We ran HSE06 (on a learned potential's structures, which DFT didn't relax again where its forces were small, with any size correction from that potential's own relaxations, and in HSE06's lattice) on pyrochlore calcium pyrotantalate (ion: H, by: interstitial, directions: 1) and found that its migration barrier for interstitial H along the easiest path, by HSE06 is 1.73 eV.
We ran a learned potential, on slabs that it relaxed and DFT didn't on CsCl-type ScPt and found that its mean surface energy of the equilibrium shape, from slabs that a learned potential relaxed and DFT didn't is 1.69 J/m², its share of the equilibrium shape on its main form of face, from slabs that a learned potential relaxed and DFT didn't is 75 %, its flatness of the equilibrium shape, from slabs that a learned potential relaxed and DFT didn't is 1, its elongation of the equilibrium shape, from slabs that a learned potential relaxed and DFT didn't is 1 and its sphericity of the equilibrium shape, from slabs that a learned potential relaxed and DFT didn't is 0.94.